{"formula": "As2 B2 Ba1 O7", "sg": "R32, No. 155", "xc": "AM05", "volume [Å^3/atom]": 12.9}
{"formula": "PbNb2GaSb2", "sg": "P-4m2", "xc": "mBEEF", "D(E) averaged from about 0.2 eV below to about 0.2 eV above EF [states/eV per atom]": 0.396}